First-principles data

We ran DFT-HSE06 on Ti on Si's site next to interstitial O in 4H-SiC in P63mc (4H polytype, charge -1, spin 1/2, on the quasi-cubic site of Si, about Cs symmetry, nucleus: Si with 4 C at 1.84 to 1.92 Å, 2.96 Å from the atom with the most spin) (remark: this charge is never the stable one; sensitive to the k-mesh; rough, as it's sensitive to the k-mesh; the isotropic part lacks core polarization) and found that its Si-29 contact hyperfine constant is 1.85 MHz and its ²⁹Si anisotropic hyperfine parameter b (with A∥ = a + 2b) is -2.34 MHz.